First-principles data

| crystal | method | remark | metal gate effective work function [eV] |
|---|---|---|---|
| HfSc on an a-ZrO2 substrate | DFT-r2SCAN | a learned potential made the glass; this method failed a lab check: effective work function on HfO₂ | 3.61 |
| Ta3Tl on an a-Al2O3 substrate | DFT-r2SCAN | a learned potential made the glass; this method failed a lab check: effective work function on HfO₂ | 3.97 |
| RuW on an a-Al2O3 substrate | DFT-r2SCAN | a learned potential made the glass; this method failed a lab check: effective work function on HfO₂ | 4.30 |
| Pt3Ru on amorphous ZrO2 | DFT-r2SCAN | a learned potential made the glass; this method failed a lab check: effective work function on HfO₂ | 4.91 |
| HfRu on an a-ZrO2 substrate | DFT-r2SCAN | a learned potential made the glass; this method failed a lab check: effective work function on HfO₂ | 3.87 |
| Sn3Al on an a-Al2O3 substrate | DFT-r2SCAN | a learned potential made the glass; this method failed a lab check: effective work function on HfO₂ | 4.10 |
| Ru3Os on an a-Al2O3 substrate | DFT-r2SCAN | a learned potential made the glass; this method failed a lab check: effective work function on HfO₂ | 4.54 |
| BaCu on an a-ZrO2 substrate | DFT-r2SCAN | a learned potential made the glass; this method failed a lab check: effective work function on HfO₂ | 3.56 |